First-principles data

- Ti2Co, (001) surface slab, slab thickness ca. 10 Å, Miller indices {100} in the underlying cubic lattice, Nb substitution at the outermost Ti positions: HSE06 magnetization M 0.92 μB per atom
- (11-20) In2GaNSb2 surface (P3m1), 4.1 Å thick: HSE06 calculated electronic band gap 2.09 eV